BaCuBi (P-6m2), neutral Bi-on-Cu antisite, 24-atom cell, from the pure elements
functional: PBEsol
formation energy E$_{f}$: 0.08 eV

Al$_{2}$AsSb (Cm), V$_\text{Al}$[0] center (next to 1 Al, 2 As and 4 Sb), pure-element reservoirs, 32-atom supercell
functional: HSE06
remark: doubtful: it includes the strain energy of another functional's geometry
formation energy E$_{f}$: 0.68 eV

CaScPt$_{2}$Al (I$\bar{4}$m2), H$_\text{i}$[0] center, pure-element reservoirs, 25-atom supercell
functional: r2SCAN
formation energy E$_{f}$: -0.03 eV

LaHfCo10 (Pmmm), neutral Co vacancy (site 2 of 5), 24-atom cell, from the pure elements
functional: PET-OMat-S (machine-learned potential)
formation energy E$_{f}$: 1.22 eV